{"compound": "clean surface of InGaZnO4 in the amorphous phase", "system": "N atom (bonded to 2 C and Sn, and to Ga of the surface) of intact adsorbed Sn(NMe2)4, surface coverage 0.86 nm⁻²", "method": "PBEsol ΔSCF on r2SCAN+rVV10 geometries", "remark": "not checked against measurements; one small patch, and a learned potential made the glass", "N 1s core-level shift relative to N bonded to 2 C and Sn in gas-phase Sn(NMe2)4 [eV]": 0.83}